DFT results

bismuth molybdenum tungsten oxide (Bi4MoWO12) [Cm, no. 8] / HSE06 (remark: doubtful: it includes the strain energy of another functional's geometry) / energy of mixing from Bi2WO6 and Bi2MoO6 in the C2/m structure: -0.244 meV/atom